First-principles data

[r2SCAN+rVV10] a-SiBCN containing 8 at.% H (Si28B24N54C8H10 cell), reaction B-C + H2 → B-H + H-C of one molecule with one B-C bond, at one 1.64 Å bond picked for a low transition state, with the attacked B bonded to 1 N and 2 C, and the leaving C to 2 B and 2 Si at angles of 91°, 117° and 121° to the bond, with the molecule beside it, before it reacts (remark: the glass is a bond-switching model): Bader charge on the attacked B atom = 1.92 e, Bader charge on the leaving C atom = -2.56 e, net Bader charge on the reacting molecule's attacking H = -0.03 e, Bader charge of the transferred hydrogen = 0.02 e
[r2SCAN+rVV10] BPSG with an atomic ratio B:P:Si = 3:2:14 (modeled as Si28B6P4O75), reaction B-O + H2 → B-H + H-O of one molecule with one B-O bond, at one 1.37 Å bond picked as typical, with the attacked B bonded to 3 O, and the leaving O to 1 B and 1 Si at an angle of 138° to the bond, before the molecule comes (remark: the glass is a bond-switching model): Bader charge on the attacked B atom = 2.44 e, Bader charge on the leaving O atom = -1.64 e